First-principles data

monoclinic Ni2GeSi (P2_1), biaxially strained by +0.5% in the (001) plane by GGA-PBEsol -> DOS within ~0.2 eV of EF 0.357 states/eV per atom, energy relative to the unstrained structure 0.264 meV/atom, mean in-plane stress σ∥ (positive = tensile) 0.795 GPa
orthorhombic Fe3Mn (Cmmm) by SevenNet-0 (machine-learned potential) -> Voigt–Reuss–Hill shear modulus 80.12 GPa, Hill-averaged Young's modulus 213.5 GPa, Poisson's ratio (Hill) 0.332, longitudinal wave velocity of the polycrystalline aggregate 6.099 km s⁻¹, polycrystalline shear wave velocity 3.057 km s⁻¹, ΘD (elastic) 462.2 K